Simulation summary

According to HSE06, CaRb₂Se₄U (#10) has a calculated band gap of 2.25 eV.
According to HSE06, C₂N₄NaY (#60) has a calculated band gap of 5.02 eV.
According to r2SCAN, Ba8Sr3CaW4O24 (P-1) has a calculated band gap of 3.36 eV.
According to r2SCAN, AlPd₉Ta₂ (#123) has a calculated band gap of 0.00 eV.
According to r2SCAN+rVV10, AsClILa₂ (#156) has a calculated band gap of 0.00 eV.
According to HSE06, B₂Mg₃MnO₈ (#12) has a calculated band gap of 2.77 eV.
At the HSE06 level, AuCa₃In₃Sn₂ (#189) shows a calculated band gap of 0.00 eV.
At the HSE06 level, BaBi₄Cu₃O₁₂ (#204) shows a calculated band gap of 0.00 eV.
At the HSE06 level, AgBaCl₆Mg (#5) shows a calculated band gap of 1.51 eV.
At the r2SCAN level, HgGa2O4 (Fd-3m) shows a calculated band gap of 1.16 eV.
At the HSE06 level, GaP₂Rb₃ (#72) shows a calculated band gap of 1.29 eV.
According to r2SCAN, N₆NpPr₂Sm₃ (#12) (remark: 4f levels left out) has a calculated band gap of 0.00 eV.
According to HSE06, LiIn2TiCl6 (P-1) has a calculated band gap of 2.50 eV.
At the HSE06 level, FeP₈W (#163) shows a calculated band gap of 0.00 eV.
According to r2SCAN, Ba₃O₉ScSn₂ (#164) has a calculated band gap of 0.00 eV.
According to r2SCAN, ScHfFe2Al4 (Pm) has a calculated band gap of 0.00 eV.